First-principles data

compound, symmetry, theory, volume per atom [Å3/atom]
monoclinic RhTaMoO₇, Cc, r2SCAN+rVV10, 11
monoclinic Sn₂RuSe₆, P2₁/m, r2SCAN+rVV10, 24